Simulation summary

[r2SCAN+SOC] Mn5ZnGa2 (space group I4/mmm), (100) surface, 3.8 Å film: density of states within about 0.2 eV of the Fermi energy = 0.680 states/eV per atom, largest local magnetic moment (spin contribution) = 3.738 μ_B, max. abs. orbital moment on a single atom = 0.006 μ_B
[HSE] NbWMo (space group I4mm), (110) surface, 11.2 Å film (remark: doubtful): density of states within about 0.2 eV of the Fermi energy = 0.530 states/eV per atom
[GGA-PBEsol] Au3Ag8 (space group C2/m), (100) surface, 4.4 Å film (remark: doubtful): density of states within about 0.2 eV of the Fermi energy = 0.304 states/eV per atom
[HSE] Al2B3As3Sb2(010) (space group Imm2, orthorhombic), slab thickness = 3.7 Å (remark: doubtful: the cells may differ in a second way, such as a distortion that only some of them made, so their differences needn't come from the stated change): density of states within about 0.2 eV of the Fermi energy = 0.247 states/eV per atom